DFT results

r2SCAN meta-GGA predicts that Zn6Au6Hf (P6/mmm) has a density of states at the Fermi energy including spin-orbit interaction of 0.19 per eV per atom. r2SCAN meta-GGA predicts that Zr4Hf2C3Sb3 (C2/c) has a density of states at the Fermi energy including spin-orbit interaction of 0.46 per eV per atom. r2SCAN+rVV10 predicts that LaSb (P4/mmm) has a density of states at the Fermi energy including spin-orbit interaction of 0.34 per eV per atom. r2SCAN meta-GGA predicts that GaAuMg2Ba (I4mm) has a density of states at the Fermi energy including spin-orbit interaction of 0.67 per eV per atom. r2SCAN meta-GGA gives Zn3Sb2 (P-421m) a density of states at the Fermi energy including spin-orbit interaction of 0.06 per eV per atom. r2SCAN+rVV10 predicts that PaLa2Na3Se6 (C2/m) has a density of states at the Fermi energy including spin-orbit interaction of 0.52 per eV per atom. r2SCAN meta-GGA predicts that MoV2Ta (P4/mmm) has a density of states at the Fermi energy including spin-orbit interaction of 1.15 per eV per atom. r2SCAN meta-GGA gives RhIrCuGe (F-43m) a density of states at the Fermi energy including spin-orbit interaction of 0.33 per eV per atom.